First-principles data

crystal  system  theory  remark  enthalpy at 298 K relative to the separated reactants [kJ/mol]
the product complex of the gas-phase ligand exchange Ni(tmeda)Cl2 + AlI3 → Ni(tmeda)ClI + AlClI2  triplet; tmeda: tetramethylethylenediamine  PBE0-D3(BJ)//ωB97X-D3(BJ)  not checked against measurements  -163.3
the reactant complex of the gas-phase protolysis Hf(NH2)2I2 + NH3 → Hf(NH2)3I + HI  singlet  PW6B95-D3(BJ)//ωB97X-D3(BJ)  not checked against measurements  -79.9
reactant-side complex (gas-phase protolysis, TaClF4 + HCl → TaCl2F3 + HF)  singlet state  PBE0-D3(BJ)//ωB97X-D3(BJ)  not checked against measurements  -23.9
intermediate in the gas-phase ligand-exchange reaction ScBr3 + In(CH3)3 → Sc(CH3)Br2 + In(CH3)2Br  singlet spin state, old bonds retained alongside the new  ωB97M-V//ωB97X-D3(BJ)  not checked against measurements  -132.7